Compound & Space group & System & Functional & Result \\
\hline
Sr2CuO2Te & P4/mmm & - & MACE-MPA-0 (machine-learned potential) & energy of formation -1.8 eV/atom \\
AgPt & #156 & (2+2) SL & PET-MAD-S 1.6 (machine-learned potential) & volume 16 Å³/atom \\
InGa2N3 & #44 & - & GGA-PBEsol & energy of formation -0.4 eV/atom \\
ZrTi2VGe4 & #47 & - & RPBE & volume 17 Å³/atom \\